DFT results

With r²SCAN, we obtain for an O atom (bonded to 1 Ga and 3 Zn; 3.74 Å from the defect) at interstitial H (charge -1; as a hydroxyl; nearest metals Zn at 2.4 Å, Zn at 2.5 Å, Zn at 2.6 Å, Ga at 2.6 Å and Zn at 3.0 Å) in a-In–Ga–Zn–O with cation ratio In:Ga:Zn = 1:3:6 (remark: such values missed their lab check; a learned potential made the glass; metals trap two of the electrons, and in HSE06 such forms are almost never as stable as charge +1; includes a lasting rearrangement of the glass) a ¹⁷O quadrupole coupling constant (C_Q) of 3.77 MHz and an asymmetry η_Q of the quadrupole coupling tensor of 0.71.